Simulation summary

AM05 run on Ba2SrV2O8 (R-3m, #166) finished: volume per atom = 15.3 Å3/atom
GGA-PBEsol run on La2GaSi2 (P4/mbm, #127), in the Y2GaSi2 lattice finished: near-Fermi-level density of states (DOS, window half-width ≈ 0.2 eV) = 0.428 states/eV per atom
HSE06 run on HfZr2Ru3 (P4/mmm), -4.5% uniaxial strain along [001] finished: calculated VBM–CBM gap = 0.00 eV
MACE-MPA-0 (machine-learned potential) run on Al3B2P3As2 (R3m), +1.5% biaxial strain in the (0001) plane (remark: without LO-TO splitting) finished: highest Γ-point phonon frequency = 561 cm⁻¹
PET-OMat-S (machine-learned potential) run on FePt2Zn (P4/mmm, #123) (remark: without LO-TO splitting) finished: highest Γ-point phonon frequency = 248 cm⁻¹
r²SCAN run on Hf2PdAg3 (P4mm, #99) finished: ab-plane electron-phonon resistivity at 300 K = 31.04 μΩ-cm, c-axis ρe-ph at 300 K = 95.63 μΩ-cm, electron-phonon coupling parameter = 0.395, electron MFP at 300 K = 7.156 nm
r2SCAN+D3(BJ) run on WVS2Se2 (P-6m2, #187) finished: largest single-site spin moment (m_max) = 1.044 μ_B
HSE06 run on LuYTl2Te3S (Pm, #6) finished: calculated minimum direct band gap = 1.722 eV
PET-MAD-S 1.6 (machine-learned potential) run on SnGe4Se2Te3 (Cm, #8) finished: wavenumber of the lowest-lying optical phonon at the Brillouin zone centre (negative if imaginary) = 41.49 cm⁻¹
r²SCAN run on ordered CGe3.5Si1.5 (P3m1, #156) finished: ΔEf = 0.42 eV atom⁻¹
r²SCAN run on CsRbH4N2 (Pm, #6), ε_biax = -3% in the (001) plane (remark: without LO-TO splitting) finished: highest Γ-point phonon frequency = 3440 cm⁻¹
GGA-PBEsol run on Ti2CS (R3m), on the lattice of Hf2CS (remark: doubtful: the average over energy may be far from the value at the Fermi level itself, and can even change the other way) finished: near-Fermi-level density of states (DOS, window half-width ≈ 0.2 eV) = 0.253 states/eV per atom
HSE06@PBE run on elpasolite Cs2NaYF6 (Fm-3m, #225) finished: calculated VBM–CBM gap = 9.36 eV
HSE06 run on Ga2O3 (P63/mmc) finished: calculated minimum direct band gap = 3.968 eV; vs experiment: Ga2O3 (β, C2/m): smallest direct gap 4.9 eV (ARPES)
SevenNet-0 (machine-learned potential) run on YV2Sn2 (I4/mmm), on the lattice of YV2Ge2 finished: wavenumber of the lowest-lying optical phonon at the Brillouin zone centre (negative if imaginary) = -80.07 cm⁻¹
r²SCAN run on AuSnAs (R3m, #160) (remark: doubtful) finished: static εr = 12.9